DFT results

formula  symmetry  functional  result
Ga5Sb3S3  Pmm2  r2SCAN+rVV10  enthalpy of formation -0.40 eV atom⁻¹
CdGaSbTe  R3m  DFT-r2SCAN  r2SCAN λep at a hole doping of 0.1 h⁺/atom 0.32; r2SCAN logarithmically averaged phonon energy ħω_log at a doping of 0.1 holes per atom 9.3 meV; superconducting critical temperature Tc at a hole doping of 0.1 per atom (anisotropic theory, r2SCAN) 0.0 K; superconducting Tc at 0.1 holes/atom (r2SCAN) 0.0 K